With ωB97X-D3(BJ), we obtain for gaseous Sn(NEtMe)4⁻ (doublet, anion of: tetrakis(ethylmethylamido)tin) a center-to-ligand d_min(Sn–N) of 2.069 angstrom, a longest centre–ligand distance r_max(Sn–N) of 2.179 angstrom, a smallest ∠(N–Sn–N) of 90 degrees and a widest angle at tin between two Sn–N bonds of 170 degrees.
Calculations on the reaction SiHCl3(g) → SiHCl2* + Cl* (dissociative adsorption; SiHCl2 goes to the C atom and Cl to the Si atom) at the two atoms of one dimer (bare Si and bare C) on otherwise H-covered Si(001) with a (2×1) reconstruction (2.36 nm² surface cell) with RPBE//r²SCAN+rVV10 (remark: not checked against measurements) yield an adsorption energy before reaction, E(adsorbed) − E(separated) of 0.24 eV and a ΔE_rxn from the separated reactants to the product of -1.28 eV.
With r²SCAN, we obtain for Sb on Ga's site in beta-Ga2O3 (space group C2/m) (on the 4i site with 6 O neighbours at a mean 2.00 Å) (remark: this charge state isn't settled) a Bader charge on Sb for defect charge state q = +2 of 3.11 e and a Bader charge on Sb for defect charge state q = 0 of 2.07 e.
Calculations on an F atom (in C2F3O2; bonded to C; one of 3 alike) of reacted CF3COOH (split into C2F3O2 (on Mo) and H (on Mo)) on half-monolayer (2×1) phase of O in triply coordinated sites on Mo(110) (at a coverage of 0.89/nm²) with r²SCAN+rVV10 (remark: other products may be lower) yield a bond length d(F-C) of 1.32 angstrom and a height relative to the topmost heavy atom of the surface before adsorption of 4.0 angstrom.